Simulation summary

Task: estimate the rev-vdW-DF2//r2SCAN+rVV10 result for the reaction Hf(NMe2)4 → C8H23HfN4* + H* (by C-H scission; Hf(NMe2)4 = tetrakis(dimethylamido)hafnium) at a full inhibitor layer of isopropanol (bound by iPrOH → C3H7O* + ½ H2; 3.8 per nm²) on clean Ru(0001) (lateral cell area: 1.57 nm²) (remark: not checked against measurements; the inhibitors move aside, over an unknown barrier).
Answer: reaction energy from the separated reactants to the adsorbed products 0.15 eV